First-principles data

When Cs2ErInBr2Cl4 [P4/mnc] is calculated with HSE06, on r2SCAN+rVV10's cells (remark: 4f levels left out), the slope of the HSE06 band gap with the logarithm of the volume is 4.05 eV and the HSE06 gap's slope with pressure is -205.8 meV per GPa.